Within DFT-r2SCAN, Ni-for-Ru substitution at the Σ5 (210)[001] symmetric tilt grain boundary in RuAl of CsCl type (solute at its minimum-energy site, area per solute 1.19 nm²) is found to have a closest Ni-Al separation at the solute atom of 2.43 Å, a closest Ni-Ru separation at the solute atom of 2.77 Å, a Bader charge of the nickel solute of -1.34 e and a Voronoi volume V_V of solute Ni of 12.9 Å3.